First-principles data

## hexagonal La2O3 (P-3m1), Ni_La, charge -1, spin 1, about C3v symmetry, nucleus: La with 7 O at 2.37 to 2.86 Å, 3.94 Å from the atom with the most spin, mean of 6 alike
hybrid DFT (HSE06) results
remark: hardly checked against measurements for such a metal; the isotropic part lacks core polarization
lanthanum-139 principal hyperfine constant closest to zero: 1.85 MHz
middle eigenvalue of the ¹³⁹La hyperfine interaction tensor (ordered by absolute value): 2.15 MHz
eigenvalue of the ¹³⁹La hyperfine interaction tensor with the largest absolute value: 3.24 MHz